- Al (aluminium) [Fm$\bar{3}$m, No. 225], tensile axis ∥ [111], all other σ$_{ij}$ = 0: r2SCAN distance between the Al-Al neighbours that the load stretches most (at 12.5% tensile strain) 3.040 Å, distance between the Al-Al neighbours that the load stretches most (at 15% tensile strain) 3.087 Å